DFT results

| Crystal | Symmetry | System | Method | Remark | Result |
|---|---|---|---|---|---|
| hydroxylated α-Al2O3(0001), with 15.3 bridging OH per nm² | - | band of the antisymmetric deformation of CH3 bonded to Al (4 modes per cell) at the reacting site after the step O-SiMe3* + AlMe3 → O-AlMe2* + SiMe4 (earlier: SiMe3(NMe2) binds at O-H and loses NMe2 as HNMe2), 1.4 nm² cell | GGA-PBEsol | not checked against measurements; the product may have lower forms | infrared intensity (per cell, field normal to the surface) 5.8 km/mol |
| rutile TiO2 | P42/mnm | Au on Ti's site, net spin 1 μB at charge -2 and 0 μB at charge -3, in a metastable form at charge -2 | HSE | depends on the cell's size; the host also self-traps holes; a lower state was found; from an extrapolated curve; such barriers missed their lab check, and real ones can be far lower | classical capture barrier from the configuration-coordinate curves (hole capture at charge -3) 2.16 eV |
| gas-phase dissociation SbCl3(OMe2) → SbCl2(OMe2) + Cl | - | - | ωB97M-V//ωB97X-D3(BJ) | not checked against measurements | bond dissociation energy at 0 K 3.41 eV |
| unmodified iridium (111) | - | ordered monolayer of the phosphonic acid C12H27O3P (R-PO(OH)2 → RPO3* + H2, R = dodecyl) | BEEF-vdW on rev-vdW-DF2 geometries | this kind of calculation missed its lab check | packing density with the lowest energy per molecule (out of 3.93, 4.49 and 5.24) 3.93 molecules/nm² |
| Ru(0001) (clean) | - | band of the symmetric Ru-O stretch of O bonded to three Ru (one mode per cell) at the reacting site after the step OMe* → O* + CH3* (earlier: OMe is adsorbed alone), A_cell = 1.0 nm² | GGA-PBEsol | such values missed their lab check in r2SCAN+rVV10; the product may have lower forms | harmonic wavenumber 518 cm-1 |
| bare monoclinic ZrO2(-111) | - | reaction Zr* + 4 CH3SH(g) → Zr vacancy holding 4 H + Zr(SCH3)4(g) at a top Zr atom (originally bonded to 6 O), 1.33 nm² cell | r2SCAN+rVV10 | this method missed its lab check on which materials etch | overall reaction energy per atom removed 1.09 eV |
| reaction Hf(NH3)CpCl3* → Hf(NH3)CpCl2* + Cl* on Hf/N-terminated HfN(100) | - | - | optB88-vdW//rev-vdW-DF2 | this method puts whole depositions too far uphill; an adsorbate's ring lies on the surface, and has nearly left its metal | reaction energy (each species adsorbed separately) 0.59 eV |
| SiH2Cl2* dissociation to SiH2Cl* + Cl* on the (111) face of Si-terminated CoSi2 carrying 1.8 PF3 per nm² | - | lateral cell area: 1.12 nm² | optB88-vdW//rev-vdW-DF2 | not checked against measurements | reaction energy (each species adsorbed separately) -0.46 eV |
| reaction Ru(C6H6)(chd)* → Ru(cyclo[CH2CHCHCHCHCH])(C6H6)* + H* on Al-terminated RuAl(100) precovered with 4.3 C2H5 per nm² | - | 1.61 nm² cell, chd: 1,3-cyclohexadiene | optB88-vdW//rev-vdW-DF2 | the same calculation in rev-vdW-DF2 missed its lab check on clean surfaces' barriers | activation barrier from the adsorbed reactant 1.04 eV; energy of the transition state relative to the gas-phase reactant 0.30 eV; energy of the transition state less that on the clean surface, both relative to the gas 0.26 eV |
| beta-Ga2O3 | - | S–Cl defect pair (S_O–Cl_O), charge +1, on the O site with 3 Ga at 1.84 to 1.94 Å, atom: Ga with 4 O at 1.90 to 2.07 Å, 1 S at 2.29 Å and 1 Cl at 2.47 Å, 2.3 Å from the defect | HSE06 ΔSCF on r2SCAN geometries | such values missed their lab check, which had only other elements | core-level Ga 2p binding-energy shift (relative to the same site in the perfect crystal) 0.71 eV; core-level Ga 2p binding-energy shift (relative to the mean over Ga's sites in the perfect crystal) 0.66 eV |
| W(110) (clean surface) | - | N atom (bonded to 2 C and Zr) of intact adsorbed ZrCp(NMe2)3, coverage 0.88 × 10¹⁴ cm⁻² | RPBE ΔSCF on r2SCAN+rVV10 geometries | not checked against measurements; partly dissociated, with a bond stretched by over 18%; the hole is probably overscreened in this small cell; a charge-transfer final state, so the main line may lie higher | core-level N 1s binding-energy shift (relative to N bonded to 2 C and Zr in gaseous ZrCp(NMe2)3, a mean over 3 such atoms, after adding the adsorbate-free surface's work function) -0.06 eV |
| the reaction MoO2Br2* + SiI3* → MoO2Br* + SiBrI3* on Si-terminated hexagonal MoSi2(10-11) | - | - | rev-vdW-DF2 | this method puts whole depositions too far uphill; the surface itself rearranges; an adsorbate has partly split | reaction energy (each species adsorbed separately) 1.08 eV |
| Si–N scission reaction between F⁻ and a water-solvated silicon nitride cluster (Si(NH2)2(OH)-NHSiH3) | - | microsolvated by 4 extra waters, 1 mol/L etchant, associative route | ωB97M-V/SMD//B3LYP-D4 | this method missed its lab check | Gibbs energy of the reactant complex relative to the separated reactants (25 °C) 12.1 kJ/mol; Gibbs energy of the first transition state relative to the separated reactants (Si-F forms, 25 °C) 45.8 kJ/mol; Gibbs energy of the first intermediate relative to the separated reactants (adduct, 25 °C) 27.2 kJ/mol; Gibbs energy of the second transition state relative to the separated reactants (H transfer, 25 °C) 64.7 kJ/mol; Gibbs energy of the second intermediate relative to the separated reactants (adduct, 25 °C) 57.4 kJ/mol; Gibbs energy of the product complex relative to the separated reactants (25 °C) 5.7 kJ/mol |
| monoclinic ZrO2 | P21/c | Cr interstitial defect, chemical potentials referenced to the elemental phases | HSE | a lower state may be missing; a hybrid suits this metal reservoir poorly; not checked against measurements | formation energy with Fermi level in mid gap 0.27 eV |
| NbSi2 | P6222 | P interstitial migration, kick-out path with P replacing lattice Si, fastest axis [001], P2 pressure of 1 bar, dilute limit, compound formation neglected | r2SCAN+rVV10 + harmonic transition-state theory on rescaled r2SCAN geometries and vibrations | not checked against measurements; one saddle of the network is mostly a move of host atoms, with an assumed prefactor | log10 of the permeability in atoms/(m s) (100 °C) -19.4; log10 of the permeability in atoms/(m s) (400 °C) -3.2; log10 of the permeability in atoms/(m s) (800 °C) 4.4 |
| ZnO | - | Cu substitutional on Zn, total magnetic moment 2 μB for q = +1 and 1 μB for q = 0 | HISS | such values missed their lab check | vertical emission energy if radiative (electron capture at charge +1) 2.32 eV; vertical photoionization energy (hole release from charge +1) 1.15 eV |